formula	space group	method	heat of formation [eV/atom]
Pb2SnHg2S5	R3m	PBEsol	-0.32